{"formula": "KV(SO4)2", "sg": "R-3", "case": "at 600 K", "xc": "r²SCAN+U", "frequency below which heat is carried in 100 nm grains (50%) [cm-1]": 89, "frequency below which heat is carried in 100 nm grains (90%) [cm-1]": 450}
{"formula": "Cu₃P₂O₈", "sg": "No. 2", "case": "at 300 kelvin", "xc": "r²SCAN", "median speed (heat carriers along the worst direction) [km/s]": 1.3, "median lifetime (heat carriers along the worst direction) [ps]": 5.3}
{"formula": "Ca3Ni7B2", "sg": "R-3m", "xc": "r²SCAN", "electron phonon coupling lambda": 0.12, "three lowest branches share of lambda [%]": 16, "superconducting temperature [K]": 0.00, "superconducting temperature anisotropic [K]": 0.00, "Sommerfeld coefficient with phonon enhancement [mJ/(K² mol of formula units)]": 6.7, "states of both spins at Fermi level [per eV per atom]": 0.21}
{"formula": "Fe₄CoMgO₈", "sg": "No. 160", "case": "at 300 kelvin", "xc": "r²SCAN+U", "cubic forces at classical thermal displacements percent of harmonic": 16, "four phonon percent of heat carrying phonons scattering": 4, "tunnelling percent of conductivity": 3}
{"formula": "RbScS2", "sg": "R-3m", "case": "at 600 K", "xc": "r²SCAN", "lattice thermal conductivity (a) [W/(m K)]": 2.5, "lattice thermal conductivity (b) [W/(m K)]": 2.5, "lattice thermal conductivity (c) [W/(m K)]": 1.8}
{"formula": "gamma2-Al₈Mn₅", "xc": "r²SCAN", "rms displacement at 298 K (Mn, c) [Å]": 0.071, "rms displacement at 298 K (Mn, perpendicular to c) [Å]": 0.078, "rms displacement at 298 K (Al, c) [Å]": 0.089, "rms displacement at 298 K (Al, perpendicular to c) [Å]": 0.088}
{"formula": "Na3VOS3", "sg": "Cmc21", "xc": "r²SCAN", "refractive indices for light polarised (along a)": 2.040, "refractive indices for light polarised (along b)": 2.031, "refractive indices for light polarised (along c)": 1.791}
{"formula": "KLa2NbO6", "sg": "C2/m", "case": "holes", "xc": "r²SCAN with spin–orbit coupling", "remark": "The holes are so heavy that they may hop rather than move in bands, which the calculation assumes", "Seebeck coefficient at 900 K (doping 1e+18 per cm³) [μV/K]": 846, "Seebeck coefficient at 900 K (doping 1e+19 per cm³) [μV/K]": 648, "Seebeck coefficient at 900 K (doping 1e+20 per cm³) [μV/K]": 449, "Seebeck coefficient at 900 K (doping 1e+21 per cm³) [μV/K]": 250}